[HISS] F-decorated O vacancy near the interface of amorphous ZrO2 on amorphous Al2O3, 0.1 Å into the amorphous Al2O3 from interface 1 (remark: one site in one model; the glass itself may hold the carrier; involves a charge at which the stack's own anions bond to each other; the same calculation in HSE06 missed its lab check): transition level above valence band of amorphous ZrO2 (+3/+2) = 0.64 eV
[r2SCAN meta-GGA] missing O atom near the interface of amorphous ZrO2 with amorphous SiO2, 2.7 Å into the amorphous SiO2 from interface 2, at a site bonded to 2 Si (remark: one site in one model; not converged with the cell's size; the same calculation in HSE06 missed its lab check): transition level above valence band of amorphous ZrO2 (+2/0) = 2.16 eV